First-principles data

## one H substituting for O in amorphous In-Ga-Zn oxide (In:Ga:Zn = 1:3:2), mean across sites
HISS results
remark: a learned potential made the glass; not checked against measurements; leaves out levels buried in the valence band, so may be too shallow; some of its traps are shallow in r2SCAN, and may ionise in a larger cell
filled Kohn-Sham defect level relative to the conduction band minimum (charge -1): -1.79 eV

## antipolar orthorhombic (Pbca) ZrO$_{2}$ where Y occupies 6.25% of the cation sites and the O sublattice has 1.56% compensating and 1.56% uncompensated vacancies, cell and ions relaxed to zero stress, single Zr$_{30}$Y$_{2}$O$_{62}$ SQS cell
r2SCAN+rVV10 results
effective coordination number of Y: 6.4
mean bond length of Y: 2.257 Å
effective coordination number of Zr: 6.6
mean bond length of Zr: 2.146 Å
effective coordination number of O: 3.4
mean bond length of O: 2.149 Å